First-principles data

1. P63/mmc Ru(10-10) on Pnma GeSe(100): r2SCAN+rVV10 (remark: this method failed a lab check: work of separation) work of interfacial separation 2.61 J/m²
2. film of InP(110) on TiO2(110) [P42/mnm]: r2SCAN+rVV10 with HSE06 band edges barrier height for holes going from the film to the substrate 1.52 eV, barrier height for electrons going from the substrate to the film -0.468 eV
3. CuSe2(010) grown on LaNi2(110): r2SCAN+rVV10 work of interfacial separation 3.10 J/m², shortest nearest-neighbour distance across the interface 2.43 Å, work function of the film minus that of the substrate 2.57 eV
4. 2D heterostructure PtS2/W0.5Mo0.5Se2: r2SCAN+rVV10 with HSE06 band edges (remark: this method failed a lab check: barrier for holes) barrier height for holes going from the bottom layer to the top layer 1.38 eV
5. P63/mmc Cr2AlC(10-10) on P6/mmm NdGa2(10-11), fit 3: r2SCAN+rVV10 work of interfacial separation 1.80 J/m², shortest nearest-neighbour distance across the interface 2.27 Å, work function of the film minus that of the substrate 0.504 eV
6. LaMnSi2 in Cmcm, orthorhombic: DFT-r2SCAN volumetric mass density 5.29 g/cm³, ΔE vs. competing phases -2 meV per atom, crystal binding energy relative to isolated atoms 4.78 eV per atom, DOS at the Fermi level 0.38 per eV per atom
7. NaH(100) grown on Y2GeO5(10-1): r2SCAN+rVV10 work of interfacial separation 0.653 J/m², shortest nearest-neighbour distance across the interface 2.25 Å, interface dipole -1.27 eV
8. CsCl(100) grown on Si(100): r2SCAN+rVV10 shortest nearest-neighbour distance across the interface 2.21 Å, interface dipole -0.641 eV